{"formula": "Al8Ni4CoTi", "sg": "P2/m", "xc": "DFT (r2SCAN)", "average Ti-site bond length (14 nearest neighbors) [Å]": 2.708}